Q: What does SevenNet-0 (machine-learned potential) give for tetragonal CoGaGe (P4/nmm)?
A: The ΔHf is -0.2 eV per atom.

Task: estimate the HSE06 result for rhombohedral KNaBeGeCl6 (R3).
Answer: ΔHf -1.5 eV per atom

Task: estimate the HSE06 result for monoclinic BeAs2 (C2/c) (remark: doubtful: it includes the strain energy of another functional's geometry).
Answer: ΔHf -0.3 eV per atom

Task: estimate the r²SCAN+D3(BJ)-ATM+SOC result for IrPS3Se (C2/m) (remark: doubtful: it includes the strain energy of another functional's geometry).
Answer: ΔHf -0.4 eV per atom

Task: estimate the SevenNet-0 (machine-learned potential) result for orthorhombic CsHg2GaSe4 (I222).
Answer: ΔHf -0.6 eV per atom

Task: estimate the r²SCAN+D3(BJ)-ATM result for orthorhombic MgPd6Ag5 (Cmmm).
Answer: ΔHf -0.2 eV per atom

Task: estimate the PET-MAD-S 1.6 (machine-learned potential) result for rhombohedral Ti3AgS6 (R-3).
Answer: ΔHf -1.4 eV per atom

Task: estimate the vdW-DF3-opt1 result for tetragonal TiMo8 (I4/mmm) (remark: doubtful: it includes the strain energy of another functional's geometry).
Answer: ΔHf -0.1 eV per atom